Calculated properties

Compound; Symmetry; System; Functional; Result
orthorhombic Pd2Fr4SbAs; No. 38; -; PET-MAD-S 1.6 (machine-learned potential); mixing energy relative to Fr2PdAs and Fr2PdSb in the Amm2 structure -7.715 meV per atom
monoclinic Rb4CsF5; No. 12; (010) surface plane, 4.0 Å thick film; hybrid DFT (HSE06); calculated electronic band gap 6.16 eV